First-principles data

formula & symmetry & case & functional & remark & result \\
\hline
non-crystalline In–Ga–Zn oxide with [In]:[Ga]:[Zn] = 1:3:2 & - & Zn atom (bonded to 5 O; 3.60 Å from the defect) at an O vacancy with one H 3.9 Å away (charge -1; as H on metal; the missing O was bonded to 2 Ga and 1 Zn; the metals nearest to the vacant site are Zn at 1.2 Å, Ga at 1.8 Å, Ga at 2.2 Å, Zn at 3.1 Å and Zn at 3.6 Å) & HSE06 on r2SCAN geometries & such values missed their lab check; a learned potential made the glass; metals trap two of the electrons, and in HSE06 such forms are almost never as stable as charge +1; includes a lasting rearrangement of the glass; the sign means little, as η is near 1 & C_Q(⁶⁷Zn) -14.0 MHz \\
C1 Ta2 & No. 164 & Cl bound to the C vacancy, nearest neighbors of Cl: 6 Ta & PBEsol on rescaled r2SCAN geometries & not checked against measurements; the lowest interstitial has a host atom off its site, which may take a high barrier to reach; in the undisturbed crystal it would dissolve less, bind to vacancies more strongly and perhaps move faster & interstitial Cl–vacancy binding energy without zero-point correction (positive = attractive) 3.20 eV; Cl–vacancy binding energy (relative to interstitial Cl, positive for attraction, with r2SCAN ZPE correction) 3.20 eV \\
single Au adatom on 3% biaxially tensile-strained Cu(100) & - & - & r2SCAN+rVV10 & not checked against measurements & lowest-barrier direction's hop activation energy 0.660 eV; barrier for replacement of a surface-layer atom by the adatom (exchange process) 0.680 eV \\
amorphous In-Ga-Zn oxide (In:Ga:Zn = 2:3:1) & - & O atom (neighbours Ga at 1.84 Å (which has 4 O), Zn at 1.90 Å (4 O), In at 2.05 Å (3 O); 2.58 Å from the defect) at an O vacancy holding one H (charge -1; as H on metal; the missing O was bonded to 3 In; nearest metals In at 1.8 Å, In at 2.3 Å, In at 2.5 Å, Zn at 2.9 Å and Ga at 3.0 Å) & LAK ΔSCF on r2SCAN geometries & not checked against measurements; a learned potential made the glass; metals trap two of the electrons, and in HSE06 such forms are almost never as stable as charge +1; without the cell's charged background, about 0.2 eV higher per unit of positive charge & O 1s core-level binding energy shift relative to the O average in the defect-free film -0.23 eV \\
the reaction Ir(EtCp)(cod)* + O* → Ir(cyclo[CCH2CH2CHCHCH2CH2CH])(EtCp)* + OH* on Ir(100) & - & cod: 1,5-cyclooctadiene & harmonic transition-state theory on rev-vdW-DF2 & this method missed its lab check on barriers; an adsorbate's ring lies on the surface, and has nearly left its metal & log10 of the site-normalized backward rate constant in s⁻¹ at unit coverages, 300 °C -32.6 \\
amorphous In-Ga-O with In:Ga = 2:1 & - & In atom (bonded to 5 O; 3.63 Å from the defect) at an O vacancy holding two H (charge +2; as one H on metal and a hydroxyl; the missing O was bonded to 1 In and 2 Ga; nearest metals Ga at 2.0 Å, Ga at 2.1 Å, In at 2.4 Å, In at 3.0 Å and Ga at 3.7 Å) & r2SCAN & not checked against measurements; a learned potential made the glass; without the cell's charged background, about 0.2 eV higher per unit of positive charge; with the core hole its sign may differ & In 1s BE shift (initial state only) vs. mean In BE of the defect-free film 0.34 eV; In 1s BE shift (initial state only, same atom, defective minus pristine) 0.38 eV \\
pristine (001) facet of C54-type TiSi2 & - & C atom (bonded to 2 F, and to 2 Si and 2 Ti of the surface) of intact adsorbed CF2, adsorbate coverage of 0.64 per nm² & r2SCAN ΔSCF on r2SCAN+rVV10 geometries & not checked against measurements; the thin slab distorts; the surface is metastable, as it has a lower form; at best metastable, as a reacted form is lower & EB(C 1s) + Φ(adsorbate-free surface) − EB(C 1s of C bonded to 2 F in gas-phase CF2) -7.23 eV; C 1s binding-energy shift excluding final-state relaxation, with the pre-adsorption surface work function added (reference: C bonded to 2 F in gas-phase CF2) -1.67 eV; final-state (FS) term of the C 1s CLS (ref. C bound to 2 F in CF2 gas, adsorbate-free surface WF added) -5.56 eV \\
4H-SiC & - & C_i–Mg_Si, ground-state configuration in each charge state & HSE06 & not checked against measurements & shift of the defect formation energy on -1.5% hydrostatic volume change, q = -2, Fermi level pinned at the valence band maximum 399 meV; shift of the defect formation energy on +1.5% hydrostatic volume change, q = -2, Fermi level pinned at the valence band maximum -393 meV; change in defect formation energy at -2% biaxial strain in the (001) plane for charge state -2, with the Fermi level at the VBM 799 meV; change in defect formation energy at +2% biaxial strain in the (001) plane for charge state -2, with the Fermi level at the VBM -1219 meV; change in defect formation energy at -1% strain under uniaxial stress along [100] for charge state -2, most favorable orientation, Fermi level at the VBM -1 meV; change in defect formation energy at +1% strain under uniaxial stress along [100] for charge state -2, most favorable orientation, Fermi level at the VBM -384 meV \\
cluster of 3 Ag atoms on α-cristobalite SiO2(101) terminated by 2.4 OSi(CH3)3 and 2.4 OH groups per square nanometer & - & most stable three-dimensional or standing geometry & r2SCAN+rVV10 & may include a change of the surface itself; an atom lies within the surface & shortest Ag-Ag distance in the cluster 2.59 Å; shortest distance to a surface H atom 2.20 Å; overall charge state of the cluster from Bader charge analysis 0.12 e; sum of the Hirshfeld spin moments of the cluster atoms 0.8 Bohr magnetons; metal–support adhesion energy of the whole cluster, with the free cluster held in its adsorbed shape (positive if bound) 1.40 eV \\
a parallel bilayer of boron phosphide midway between Ab Bc and Ab Ca stacking & - & sites lettered from the bottom, anions in capitals & HSE06-D3(BJ) on r2SCAN+rVV10 geometries & not checked against measurements; sensitive to the layer spacing, which this method didn't relax & energy relative to Ab Bc stacking 11.96 meV per unit cell \\
bare monoclinic HfO2(001) & - & C atom (bonded to 3 H and Si, and to Hf of the surface) of intact adsorbed SiMe3(NHSiMe3), coverage 0.95 per nm² & PBEsol ΔSCF on r2SCAN+rVV10 geometries & its lab check passed, but had no case like this; the surface is metastable, as it has a lower form; at best metastable, as a reacted form is lower; a bond of the surface opens & binding energy Eb of the carbon 1s level with respect to the vacuum level of the surface without adsorbates (calibrated to one measured line) 290.51 eV \\
amorphous In-Zn-O with In:Zn = 2:1 & - & O atom (neighbours Zn at 1.90 Å (which has 4 O), In at 2.07 Å (4 O), In at 2.10 Å (6 O); 3.11 Å from the defect) at an O vacancy holding two H (charge 0; as two H on metals; the missing O was bonded to 3 In and 1 Zn; nearest metals In at 2.0 Å, In at 2.1 Å, In at 2.4 Å, Zn at 2.7 Å and In at 3.3 Å) & r2SCAN & not checked against measurements; a learned potential made the glass; with the core hole its sign may differ & O 1s BE shift (initial state only) vs. mean O BE of the defect-free film -0.42 eV; O 1s BE shift (initial state only, same atom, defective minus pristine) -0.56 eV \\
reaction 4/3 ScSi(s) + SiCl4(g) → 4/3 ScCl3(s) + 7/3 Si(s) & - & - & optB88-vdW//rev-vdW-DF2 & not checked against measurements & electronic energy of reaction -4.25 eV; reaction free energy at 200 °C with each gas at 1 bar -3.38 eV; reaction free energy at 300 °C with each gas at 1 bar -3.21 eV; reaction free energy at 400 °C with each gas at 1 bar -3.04 eV \\
diffusion of the Al self-interstitial along the (01-12) twin boundary in corundum Al2O3 & - & Q = +3 & HSE06 & the same calculation in r2SCAN missed its lab check; no finite-size charge correction & migration barrier Em, [2-1-10] direction 2.77 eV; migration barrier Em, [01-1-1] direction 2.19 eV; migration barrier along the easiest direction, referenced to bulk 0.80 eV \\
TiN(111), with a full layer of O in the places of the next N, and H on one O in three & - & Si atom (in SiH3; bonded to 3 H, and to O of the surface) of the adsorbed product of the step O-H* + SiH3(NiPr2) → O-SiH3* + HNiPr2, coverage 1.08 per nm² & r2SCAN on r2SCAN+rVV10 geometries & an idealized termination; the product may have lower forms & Bader charge on Si in the ground state 2.76 e; Bader charge on Si in the core-hole state, including the charge of the hole 2.03 e; screening electrons gained by the adsorbate with the core hole (Bader count, which overstates charge transfer) 0.57 \\
reaction RuCp2(g) + 17/7 Al(CH3)3(g) → RuAl(s) + 10/7 Al(CH3)2Cp(g) + CpH(g) + 1/2 H2(g) + 16/7 CH4(g) & - & - & optB88-vdW//rev-vdW-DF2 & this method missed its lab check, putting depositions too far uphill & electronic energy of reaction -1.93 eV; reaction free energy at 200 °C with each gas at 1 bar -2.71 eV; reaction free energy at 300 °C with each gas at 1 bar -2.87 eV; reaction free energy at 400 °C with each gas at 1 bar -3.02 eV \\